ScTe [R-3m] by r2SCAN+rVV10 → energy of formation -1.35 eV/atom
(111) Ca6Sn2NF surface [Fm-3m] by r2SCAN meta-GGA → surface energy 0.74 J/m2
Ni4Be8Ge [I4/m] by r2SCAN meta-GGA → net moment 0.00 μB/atom
Fe8Al18Si5 [R-3] by r2SCAN meta-GGA → density 4.30 g/cm³, energy above competing phases 94 meV/atom, cohesive energy 4.19 eV/atom
WSiO5 [Cc] by r2SCAN+U → energy of formation -2.56 eV/atom
ZnTe [P6_422] by r2SCAN+rVV10 → density 6.29 g/cm³, energy above competing phases 141 meV/atom, cohesive energy 2.49 eV/atom; vs expt.: ZnTe (F-43m): cohesive energy 2.25 eV per atom (298 K); ZnTe (zincblende, F-43m): density 5.65 g/cm³ (300 K)
Cu3Ga [Pm-3m] by r2SCAN meta-GGA → shear modulus 44 GPa, Young's modulus 121 GPa
TaV2S6 [P2_1/m] by r2SCAN+rVV10 → volume 18.7 Å³/atom